1. GaSe, sheet: PBE ionization potential 5.81 eV